Simulation summary

rhombohedral RbRhF₆ (R-3, No. 148) by r2SCAN → volume 15.6 A^3/atom
monoclinic Rb₂KAs₂ (C2/c, No. 15) by r²SCAN+rVV10 → volume 36.3 A^3/atom
orthorhombic CsCeAuTe₃ (Cmcm, No. 63) by r²SCAN+rVV10 → volume 35.4 A^3/atom
monoclinic Au₆GaSn₂ (C2/m, No. 12) by r2SCAN → volume 21.4 A^3/atom
orthorhombic BaCaZnO₃ (Cmcm, No. 63) by r2SCAN → volume 15.8 A^3/atom
monoclinic RbAg₂F₅ (C2/c, No. 15) by r2SCAN → volume 17.8 A^3/atom
Sr2NpPuO6 (P21/c) by r2SCAN → volume 15.8 A^3/atom
orthorhombic Zn₅GaAl₂ (Immm, No. 71) by r2SCAN → volume 15.9 A^3/atom
tetragonal CaPd₂Sn₂ (P4/nmm, No. 129) by r2SCAN → volume 22.3 A^3/atom
orthorhombic Li₂AlBr₅ (Pnnm, No. 58) by r²SCAN+rVV10 → volume 29.5 A^3/atom
tetragonal Ti₈Ni₃Pd (P4/mmm, No. 123) by r2SCAN → volume 14.8 A^3/atom
tetragonal Fr₄US₅ (I4, No. 79) by r²SCAN+rVV10 → volume 37.2 A^3/atom
WCr3 (Fm-3m) by r2SCAN → volume 13.4 A^3/atom
rhombohedral V₃Mn₄Si (R-3m, No. 166) by r2SCAN → volume 13.1 A^3/atom
triclinic CuPdO₃ (P-1, No. 2) by r²SCAN+U → volume 10.5 A^3/atom
triclinic NaNp₂F₈ (P-1, No. 2) by r2SCAN → volume 14.1 A^3/atom
hexagonal Mn₃Al₁₀ (P6₃/mmc, No. 194) by r2SCAN → volume 14.8 A^3/atom
orthorhombic V₃Ir₅ (Amm2, No. 38) by r2SCAN → volume 13.8 A^3/atom
tetragonal MnFe (P4/mmm, No. 123) by r2SCAN → volume 12.7 A^3/atom
rhombohedral K₄LiRh₃O₈ (R-3m, No. 166) by r2SCAN → volume 12.5 A^3/atom
monoclinic Rb₂CaCdBr₆ (P2₁/c, No. 14) by r²SCAN+rVV10 → volume 32.8 A^3/atom
cubic AgS₂ (Pa-3, No. 205) by r2SCAN → volume 19.8 A^3/atom
triclinic AuTc(PO₄)₂ (P-1, No. 2) by r2SCAN → volume 13.0 A^3/atom
orthorhombic Mg₈InAl₂ (Imm2, No. 44) by r2SCAN → volume 21.7 A^3/atom